Simulation summary

With r2SCAN on HSE06 geometries, we obtain for B on C's site next to a vacancy of C in 3C-SiC (F-43m) (3C polytype, charge 0, spin 1/2, about Cs symmetry, nucleus: C with 4 Si at 1.86 to 1.90 Å, 4.83 Å from the atom with the most spin, mean of 2 alike) (remark: in a test radical the isotropic part was over 25% off the all-electron value) an isotropic ¹³C hyperfine coupling constant of 23.3 MHz and a b(¹³C) (where A∥ = a + 2b) of 3.47 MHz.